[rev-vdW-DF2] CoI2 (cobaltous iodide) in P-3m1, #164, nanosheet, number of layers: 2: net moment = 0.33 μB per atom